Ag<sub>2</sub>Au in P-3m1 / GGA-PBEsol / elastic Debye temperature: 204.2 K
Ti2NbGe2 in P4/mbm / GGA-PBEsol (remark: without LO-TO splitting) / top optical phonon: 332 cm-1